Computed values

* baddeleyite-type hafnium oxide, Mo_{Hf}, charge -2, spin 1, about C1 symmetry, nucleus: Hf with 7 O at 1.99 to 2.28 Å, 3.93 Å from the atom with the most spin: PBEsol on HSE06 geometries (remark: hardly checked against measurements for such a metal; this charge is never the stable one; the isotropic part lacks core polarization) isotropic hyperfine coupling constant of ¹⁷⁷Hf 5.55 MHz, dipolar ¹⁷⁷Hf hyperfine coupling constant T (A∥ = a_iso + 2T) 0.42 MHz